Simulation summary

Q: What does r²SCAN+rVV10 give for Cs<sub>2</sub>PrNdS<sub>4</sub> [P2/m]?
A: The formation energy from the elements is -2.1 eV per atom.

Task: estimate the r2SCAN meta-GGA result for Hf3Cu2Ga4 [Cm].
Answer: 4p-projected electron count per Ga site in the occupied bands 2.5 and gallium 4p band centre (filled states only, Fermi level at zero) -3.43 eV